Mo((CH3)3CN)2Cl2 adsorbed on Mo(110) precovered with 11.4 Si per nm², 1.75 nm² cell by rev-vdW-DF2 (remark: the surface itself rearranges; an adsorbed state may be short-lived) → longest Mo–Cl bond in the adsorbed species 2.61 Å